HSE predicts that an Os-for-Hf substitution (Os(Hf)) in baddeleyite-type HfO2 (N↑ − N↓ equivalent to 0 μB at q = -2 and 1 μB at q = -3) (remark: a lower electronic state was found; one charge is never the lowest (negative U); one vibration describes it poorly; such values missed their lab check) has a SHR in charge state -2, from the geometry of charge state -3 of 93, an effective mode energy in charge state -2, one-dimensional -2/-3 configuration coordinate of 21 meV and an effective mode energy in charge state -3, one-dimensional -2/-3 configuration coordinate of 21 meV.